1. BiSc₂Se (P6̄m2, #187): r2SCAN mean atomic volume 24.2 Å^3/atom
2. Cd₇Li₅ (C2/m, #12): r2SCAN mean atomic volume 18.7 Å^3/atom